Calculated properties

- Cs1 I1 K2 O1 (P4/mmm, tetragonal): PBEsol+D4 (remark: doubtful: the cell and its end members may not have kept one structure) ΔH_mix relative to K3OI (Pm-3m) and Cs3OI (Pm-3m) 20.27 meV/atom